- diamond cubic Si in Fd-3m, Zn on Si's site next to Zn on Si's site, charge -1, spin 1/2, about C2h symmetry, nucleus: Si with 4 Si at 2.35 to 2.36 Å, 3.81 Å from the atom with the most spin, mean of 4 alike: PBEsol on HSE06 geometries (remark: probably depends on the cell's size; the isotropic part lacks core polarization) isotropic ²⁹Si hyperfine coupling a -4.90 MHz, axial ²⁹Si hyperfine coupling b (A∥ = a + 2b) -2.30 MHz